{"formula": "La2RuSi", "sg": "R3m, #160", "case": "neutral vacancy on the Ru sublattice (VRu), 28-atom supercell, elemental reference states", "xc": "DFT (PBEsol)", "formation energy [eV]": 1.74}
{"formula": "SiO2", "sg": "Cmc21", "case": "neutral Ar interstitial, 24-atom cell, O-rich", "xc": "MACE-MPA-0 (machine-learned potential)", "formation energy [eV]": 0.62}
{"formula": "HfPtGe", "sg": "Pnma, #62", "case": "neutral Ge-on-Pt antisite (GePt), 24-atom supercell, elemental reference states", "xc": "SCAN+rVV10", "remark": "doubtful: it includes the strain energy of another functional's geometry", "formation energy [eV]": 2.86}
{"formula": "In5GaP4Sb2", "sg": "P3m1, #156", "case": "neutral Sb-on-In antisite (SbIn) (site 3 of 5), 36-atom supercell, elemental reference states", "xc": "MACE-MPA-0 (machine-learned potential)", "formation energy [eV]": 0.94}
{"formula": "UVC2", "sg": "Pnma, #62", "case": "neutral vacancy on the U sublattice (v_U), 32-atom supercell, elemental reference states", "xc": "DFT (PBEsol)", "formation energy [eV]": 6.03}
{"formula": "Na2H4AlO4Cl", "sg": "P4/nmm, #129", "case": "neutral Al-on-Na antisite (AlNa), 48-atom supercell, elemental reference states", "xc": "r2SCAN meta-GGA", "remark": "doubtful: the cell's symmetry or starting geometry may have kept it from a lower structure", "formation energy [eV]": 5.26}
{"formula": "RbLiSe", "sg": "P4/nmm", "case": "neutral Li vacancy, 24-atom cell, from the pure elements", "xc": "PBEsol+D3(BJ)", "remark": "doubtful: it includes the strain energy of another functional's geometry", "formation energy [eV]": 3.13}
{"formula": "ordered Ta0.6Nb0.4C", "sg": "Immm, #71", "case": "neutral vacancy on the Ta sublattice (VTa) (site 1 of 2), 50-atom supercell, elemental reference states", "xc": "SevenNet-l3i5 (machine-learned potential)", "formation energy [eV]": 3.99}
{"formula": "Hf8CN7", "sg": "P2/m, #10", "case": "neutral vacancy on the N sublattice (VN) (site 4 of 5), 32-atom supercell, elemental reference states", "xc": "HSE06 hybrid DFT", "remark": "doubtful: it includes the strain energy of another functional's geometry", "formation energy [eV]": 3.40}
{"formula": "MgNb2Ir3", "sg": "P4/mmm, #123", "case": "neutral Ir-on-Mg antisite (IrMg), 24-atom supercell, elemental reference states", "xc": "PET-OMAD-S (machine-learned potential)", "formation energy [eV]": 1.35}
{"formula": "Hf2RuGe2", "sg": "P4/mbm, #127", "case": "neutral Hf-on-Ru antisite (HfRu), 30-atom supercell, elemental reference states", "xc": "rev-vdW-DF2", "remark": "doubtful: it includes the strain energy of another functional's geometry", "formation energy [eV]": 1.91}
{"formula": "InGa3P3Sb", "sg": "Pmm2", "case": "neutral Ga interstitial, 32-atom cell, from the pure elements", "xc": "r2SCAN+SOC", "formation energy [eV]": 3.09}
{"formula": "LaCo2BP", "sg": "I4mm", "case": "neutral P-on-B antisite, 25-atom cell, from the pure elements", "xc": "r2SCAN meta-GGA", "formation energy [eV]": -1.13}
{"formula": "arsenic(II) sulfide", "sg": "P212121, #19", "case": "neutral As self-interstitial (As_i), 32-atom cell, As-rich growth conditions", "xc": "HSE06+D3(BJ)", "remark": "doubtful: it includes the strain energy of another functional's geometry", "formation energy [eV]": 0.82}
{"formula": "La2Ir4CuSi3", "sg": "P-4m2", "case": "neutral O interstitial, 30-atom cell, from the pure elements", "xc": "SevenNet-l3i5 (machine-learned potential)", "formation energy [eV]": -1.68}
{"formula": "Ba2Mg3Al", "sg": "R-3m, #166", "case": "neutral Mg-on-Ba antisite (MgBa), 24-atom supercell, elemental reference states", "xc": "SCAN+rVV10", "remark": "doubtful: it includes the strain energy of another functional's geometry", "formation energy [eV]": 0.96}
{"formula": "TaCo2Ni", "sg": "P4/mmm, #123", "case": "neutral Ni-on-Ta antisite (NiTa), 32-atom supercell, elemental reference states", "xc": "DFT (PBEsol)", "formation energy [eV]": 2.33}
{"formula": "Pt3Cu5", "sg": "Cmmm, #65", "case": "neutral Cu-on-Pt antisite (CuPt) (next to 10 Cu and 2 Pt), 32-atom cell, Pt-rich growth conditions", "xc": "HSE06 hybrid DFT", "remark": "doubtful: it includes the strain energy of another functional's geometry", "formation energy [eV]": 0.43}
{"formula": "Hf4CuGaC2", "sg": "P-6m2, #187", "case": "neutral vacancy on the Hf sublattice (VHf) (site 1 of 2), 32-atom supercell, elemental reference states", "xc": "PET-MAD-S 1.6 (machine-learned potential)", "formation energy [eV]": 4.66}
{"formula": "K7NbAs4", "sg": "Pmn21, #31", "case": "neutral vacancy on the K sublattice (VK) (9-fold site), 24-atom supercell, elemental reference states", "xc": "HSE06 hybrid DFT", "remark": "doubtful: it includes the strain energy of another functional's geometry", "formation energy [eV]": 1.01}
{"formula": "FeIrO4", "sg": "I41md, #109", "case": "neutral vacancy on the O sublattice (VO) (next to 1 Fe and 2 Ir), 24-atom supercell, elemental reference states", "xc": "mBEEF", "remark": "doubtful: it includes the strain energy of another functional's geometry", "formation energy [eV]": 3.61}
{"formula": "YCu6O8Cl", "sg": "Fm-3m, #225", "case": "neutral vacancy on the Cu sublattice (VCu), 32-atom supercell, elemental reference states", "xc": "DFT (PBEsol)", "formation energy [eV]": 2.68}
{"formula": "Sr3Ag2", "sg": "R-3, #148", "case": "neutral Ag-on-Sr antisite (AgSr) (4-fold site), 30-atom cell, Ag-rich growth conditions", "xc": "r2SCAN meta-GGA", "formation energy [eV]": 0.71}
{"formula": "ordered WVS2.5Te1.5", "sg": "Pm, #6", "case": "neutral vacancy on the W sublattice (v_W) (4-fold site), 24-atom supercell, elemental reference states", "xc": "HSE06+D3(BJ)", "remark": "doubtful: it includes the strain energy of another functional's geometry", "formation energy [eV]": 3.74}